Calculated properties

| formula | space group | case | method | remark | result |
|---|---|---|---|---|---|
| SiF3CH3(a) → SiF2CH3(a) + F(a) on the Mo(110) facet | - | - | r2SCAN+rVV10//rev-vdW-DF2 | not checked against measurements | reaction energy (each species adsorbed separately) -0.80 eV |
| aqueous conversion of [Hf(C2H3O2)(OH)3(H2O)3] (capped octahedral, singlet, ligand bound by 1 carboxyl O) to [Hf(C2H3O2)(OH)3(H2O)2] (pentagonal bipyramidal, singlet, ligand bound by 2 carboxyl O) | - | balanced by liquid water; ligand, in any protonation state: acetate | ωB97M-V/SMD//B3LYP-D4 with 12 explicit outer waters and a learned potential's vibrations | not checked against measurements; unsure by about 10 kJ/mol | standard Gibbs energy change at 25 °C 2.0 kJ/mol |
| gaseous CHCl | - | name: chloromethylene | B2GP-PLYP-D3(BJ)//ωB97X-D3(BJ) | not checked against measurements; a ground state's spin is unsure | vertical electron affinity 0.94 eV |
| gaseous TeH(SMe) | - | name: hydrido(methanethiolato)tellurium | ωB97X-D3(BJ) | - | Te-H distance (center to ligand) 1.657 Å; Te-S distance 2.349 Å; H-Te-S angle 96 degrees |
| bridged organosilica glass (SiCOH) with 25% CH2 and 75% O bridges (simulated as Si32C16O48H32) | - | one HF molecule | transition-state theory on r2SCAN on r2SCAN+rVV10 geometries | not checked against measurements; the glass is a bond-switching model; uncertain by an order of magnitude or more; a real film may be far more permeable | log10 of the permeability in mol/(m s Pa) (dilute gas, 200 °C, median over 5 cells) -14.9; log10 of the permeability in mol/(m s Pa) (dilute gas, 400 °C, median over 5 cells) -14.9 |
| one Co atom on free-standing single-layer h-BN with a one-ring hole of six atoms, mono-H-terminated at its 6 rim atoms | - | - | HSE06+rVV10 on r2SCAN+rVV10 geometries | not checked against measurements; assumes that the spin changes freely | barrier to pass through the sheet from where it lands 0.82 eV |
| 4H-SiC | P63mc | interstitial Ta, net spin 0 μB at charge +3 and 1 μB at charge +2 | HISS + one-dimensional multiphonon theory with HSE06 coupling | the repulsion is overstated; such values missed their lab check badly, and real capture can be far faster | direct multiphonon capture cross-section at 300 K (hole capture at charge +2) 1.8e-24 cm² |
| the reaction Si2H6* → 2 SiH3* on Co/Si-terminated CoSi(100) | - | - | r2SCAN+rVV10//rev-vdW-DF2 | not checked against measurements; the slab's lower magnetic state isn't used | reaction energy (each species adsorbed separately) -0.35 eV |